Calculated properties

freestanding Hf0.5Zr0.5O2 membrane with (100) faces and 6 cation layers, derived from the tetragonal P42/nmc polymorph, indexing cell: 3.6 × 3.6 × 5.2 Å, cation order: alternating Hf/Zr planes, adsorbates: none by r2SCAN+rVV10 (remark: not checked against measurements; the film left that phase as it relaxed, and what it became depends on the search) -> excess normal force per unit width per face along the 5.18 Å cell edge (positive in tension) -5.59 N/m, half the slab's total excess 2D stress perpendicular to the 5.18 Å lattice vector (tensile positive) 8.59 N/m, magnitude of the excess shear force per unit length per face along the 5.18 Å cell edge 0.05 N/m